Simulation summary

pristine Mo(110), one impact of a neutral 25 eV Xe atom, incident along the normal, aimed at a point 0.1 Å from the highest Mo atom, on a line that passes 0.10 Å from Mo at the top and 1.47 Å from Mo 2.1 Å below the top, slab at 0 K by r²SCAN molecular dynamics (remark: the total energy wasn't well conserved; one trajectory, not a mean) → maximum Mo recoil energy in the slab 16.54 eV